Simulation summary

r2SCAN+rVV10 gives an MFM capacitor at V = 0 (film: Pca21 Hf₀.₅Zr₀.₅O₂ (001), both electrodes: Re (0001)) (8 cation planes thick, ordered alloy, hcp Re strained to fit the film, abrupt single-domain model, polarization counted from cubic fluorite, at the interface that the polarization points toward) (remark: not checked against measurements; the electrode is strained by up to 5.5%) an O(film)–Re(electrode) contacts per unit interface area of 7.6 per nm², a minimum d(O–Re) across the interface (film O, electrode Re) of 2.16 Å, an avg. contact length, film O to electrode Re of 2.16 Å, a Hf(film)–Re(electrode) contacts per unit interface area of 15.1 per nm², a minimum d(Hf–Re) across the interface (film Hf, electrode Re) of 2.88 Å and an avg. contact length, film Hf to electrode Re of 3.23 Å.